Calculated properties

compound, system, theory, remark, result
the reaction CCHC(C)CHCHCC* → CCHCHC(C)CHC* + C* on Ru(0001), -, r²SCAN+rVV10//rev-vdW-DF2, the same calculation in rev-vdW-DF2 missed its lab check, activation barrier from the adsorbed reactant 1.07 eV
reaction CN* → C* + N* on Rh(111) precovered with 5.0 CH3C per nm², supercell area of 1.01 nm², r²SCAN+rVV10//rev-vdW-DF2, "the same calculation in rev-vdW-DF2 missed its lab check on clean surfaces' barriers; the barrier may be too low, as DFT didn't follow the whole path; the slab's lower magnetic state isn't used", "activation barrier from the adsorbed reactant 1.91 eV; reverse activation barrier from the separately adsorbed products 2.07 eV; energy of the transition state less that on the clean surface, both relative to the gas 0.39 eV"
breakdown of CH₃C(CH)N already adsorbed on molybdenum (110) into CH₃CN* and CH*, -, rev-vdW-DF2, this method missed its lab check, activation barrier from the adsorbed reactant 0.61 eV
elementary step HCHO* → HCO* + H* on CH-covered Ir(111) with 3.9 preadsorbed CH per nm², supercell area of 1.03 nm², RPBE//rev-vdW-DF2, the saddle is mainly another motion than the bond's breaking, activation barrier from the adsorbed reactant 0.18 eV; reverse activation barrier from the separately adsorbed products 0.74 eV
reaction Ru(dmbd)* → Ru(CH3C(CH2)C(CH2)CH2)* + H* on Ru/Si-terminated CsCl-type RuSi(110), "dmbd: 2,3-dimethylbutadiene", rev-vdW-DF2, "this method missed its lab check; the barrier may be too low, as DFT didn't follow the whole path", activation barrier from the adsorbed reactant 1.02 eV
the reaction SiN* → N* + Si* on Al/Ni-terminated NiAl(110), -, r²SCAN+rVV10//rev-vdW-DF2, the same calculation in rev-vdW-DF2 missed its lab check, activation barrier from the adsorbed reactant 1.05 eV